{"compound": "amorphous In-Ga-O with In:Ga = 1:5", "system": "Ga atom (bonded to 4 O; 1.38 Å from the defect) at an O vacancy (charge +2; the missing O was bonded to 3 Ga; nearest metals Ga at 1.4 Å, Ga at 2.2 Å, Ga at 2.4 Å, Ga at 3.4 Å and Ga at 3.5 Å)", "method": "LAK on r2SCAN geometries", "remark": "such values missed their lab check; a learned potential made the glass; the structure isn't a minimum in HSE06; includes a lasting rearrangement of the glass", "⁷¹Ga C_Q [MHz]": -14.5}